[r2SCAN on HSE06 geometries] 3C-SiC (F-43m), Mg on Si's site, 3C polytype, charge +1, spin 3/2, about Td symmetry: total spin-up minus spin-down population of the C atoms = 2.79 electrons, total spin-up minus spin-down population of the Mg atoms = 0.15 electrons, total spin-up minus spin-down population of the Si atoms = 0.06 electrons